First-principles data

With harmonic transition-state theory on rev-vdW-DF2, we obtain for the reaction RhCl(PF3)2* + Si* → Rh(PF3)2* + SiCl* on Rh(211) (remark: this method missed its lab check on barriers; the barrier may be far too high, as the path may not begin at the reactant's lowest pose; only an estimate, as no saddle converged; further bonds break past the saddle) a log10 of the reverse rate coefficient in s⁻¹ per surface site at 300 °C, for unit coverages of the reacting species of 0.5.
Calculations on the loss of one H atom from adsorbed AlH(CH₃) to the Al/Co-terminated CoAl(110) surface, leaving Al(CH₃)* and H* with harmonic transition-state theory on r2SCAN+rVV10//rev-vdW-DF2 (remark: the same calculation in rev-vdW-DF2 missed its lab check on barriers; the slab's lower magnetic state isn't used) yield a log10 of the reverse rate coefficient in s⁻¹ per surface site at 300 °C, for unit coverages of the reacting species of 12.1.
With harmonic transition-state theory on rev-vdW-DF2, we obtain for the surface reaction MoOCl₄(ads) + SiI₃(ads) → MoOCl₃(ads) + SiClI₃(ads) on Si-terminated tetragonal MoSi₂(112) (remark: this method missed its lab check on barriers; an adsorbate has partly split; the surface itself rearranges; a much lower path may exist) a log10 of the reverse rate coefficient in s⁻¹ per surface site at 300 °C, for unit coverages of the reacting species of -11.0.
With harmonic transition-state theory on RPBE//rev-vdW-DF2, we obtain for the N₂H₄* + F* → NH₂NH* + HF* step on the (110) surface of Mo a log10 of the reverse rate coefficient in s⁻¹ per surface site at 300 °C, for unit coverages of the reacting species of 7.6.